Computed values

gas-phase reaction Al(acac)(CH3)2 → Al(CH3C(O)CHC(CH2)O)(CH3) + CH4, acac: acetylacetonate
functional: r2SCAN-D4//PBE0-D3(BJ)
remark: the same calculation in ωB97M-V missed its lab check on main-group barriers
one-step enthalpy of activation, 298 K: 206.2 kJ mol⁻¹